Computed values

crystal  symmetry  theory  E − E(Imm2) [meV atom⁻¹]
hexagonal ordered Sn$_{0.5}$Ge$_{0.5}$  P6$_{3}$mc  r²SCAN  -26.09